[r2SCAN meta-GGA] Sn4Ni8CaSr (No. 97): g(EF) = 0.63 per eV per atom
[r2SCAN meta-GGA] ZrScY2P4 (No. 10): Y 4d orbital occupancy per atom = 2.1, Sc 3d orbital occupancy per atom = 1.8, Zr 4d orbital occupancy per atom = 2.9, P 3p orbital occupancy per atom = 4.0, band center ε_3p − EF of occupied P states = -3.18 eV
[r2SCAN meta-GGA] orthorhombic yttrium pentaphosphate: Bader volume averaged over Y sites = 12.3 Å³, Bader volume averaged over P sites = 2.9 Å³, Bader volume averaged over O sites = 15.7 Å³
[r2SCAN meta-GGA] CuTc2Zr3 (No. 123): V/N = 17.6 Å³/atom